- cubic InPtRuZr (F4̄3m, #216): r2SCAN meta-GGA mean Bader charge (Zr) 1.73 e, mean Bader charge (Ru) -0.83 e, mean Bader charge (Pt) -1.43 e, mean Bader charge (In) 0.53 e
- CaV2As2 (I4/mmm): r2SCAN meta-GGA mean Bader charge (Ca) 1.45 e, mean Bader charge (V) 0.84 e, mean Bader charge (As) -1.56 e